DFT results

La2Hf2O5Te2 (I4/mmm), at 300 K; r2SCAN+rVV10; intragranular κ_lat along the a axis (grain size 100 nm): 6.3 W/(m·K); κL along b in a single 100 nm grain: 6.3 W/(m·K); κL ∥ c (within one 100 nm grain): 1.2 W/(m·K)
AgNiPd2O6 (C2/m), at 600 K; r2SCAN+U; intragranular κ_lat along the a axis (grain size 100 nm): 4.0 W/(m·K); κL along b in a single 100 nm grain: 4.2 W/(m·K); κL ∥ c (within one 100 nm grain): 0.89 W/(m·K)
Mg2VN3 (Cmc21, no. 36), for T = 300 K; DFT (r2SCAN); intragranular κ_lat along the a axis (grain size 100 nm): 16 W/(m·K); κL along b in a single 100 nm grain: 18 W/(m·K); κL ∥ c (within one 100 nm grain): 23 W/(m·K)
YSbS3 (P21/m), at 300 K; r2SCAN+rVV10; intragranular κ_lat along the a axis (grain size 100 nm): 2.0 W/(m·K); κL along b in a single 100 nm grain: 3.7 W/(m·K); κL ∥ c (within one 100 nm grain): 1.7 W/(m·K)